{"compound": "Na2FeTiO4", "space_group": "P2/m", "method": "r²SCAN", "theoretical density [g/cm3]": 4.16, "energy above the convex hull of competing phases [meV per atom]": 63, "cohesive energy of the solid [eV/atom]": 5.16}